Calculated properties

r²SCAN+rVV10 gives monoclinic PuCsP2S7 [P2_1/c, #14] a 3p-projected electron count per S site in the occupied bands of 4.5 and a DOS-weighted average of E − E_VBM over occupied S 3p states of -3.13 eV.